{"formula": "Ir2 Sc3 Zn1", "sg": "P4/mmm", "case": "neutral iridium-on-zinc antisite defect, 24-atom supercell, referenced to the pure elements", "xc": "vdW-DF2", "remark": "doubtful: it includes the strain energy of another functional's geometry", "formation energy [eV]": -1.7}
{"formula": "Cd2SnGeAs4", "sg": "I-4", "case": "neutral Cd vacancy (site 1 of 2), 32-atom cell, from the pure elements", "xc": "PET-OMat-S (machine-learned potential)", "formation energy [eV]": 1.6}
{"formula": "MgZn5SSe5", "sg": "Pm", "case": "neutral Mg-on-Zn antisite (site 4 of 5), 24-atom cell, from the pure elements", "xc": "r2SCAN", "formation energy [eV]": -1.2}
{"formula": "TlCr5S8", "sg": "C2/m", "case": "neutral Cr vacancy (site 3 of 3), 28-atom cell, from the pure elements", "xc": "r2SCAN+rVV10", "remark": "not the ground state; doubtful: it includes the strain energy of another functional's geometry", "formation energy [eV]": 4.3}